Computed values

At the HISS level, Sc5Te in P4/mmm, tetragonal shows a calculated Eg of 0.00 eV.